DFT results

Formula; Space group; Case; Method; log10 of the Li tracer diffusion coefficient (or its upper bound) at 600 K with 2% Li vacancies, from MD with a universal interatomic potential [cm²/s]; log₁₀ of the MD-simulated 600 K Li ionic conductivity σ (Li vacancy fraction 2%, universal MLIP, may be an upper limit) [S/cm]; Ea for Li diffusion (2% Li-site vacancies, uMLIP-MD) [eV]
Li5AuN2; P-3m1; element: Li, temperature: 600, vacancies: 2; PET-MAD, by classical dynamics; -5.05; 0.58; 0.14